DFT (PBEsol) gives Ge2BiSbSe5 (Cm) a mean atomic volume of 26 Å3/atom.
DFT-LDA predicts that MnCrIr6Si8 (R3) has a near-Fermi-level density of states (DOS, window half-width ≈ 0.4 eV) of 0.544 states/eV per atom, a DOS spin polarization near E_F of -7.08 % and a maximum local spin moment of 1.585 μ_B.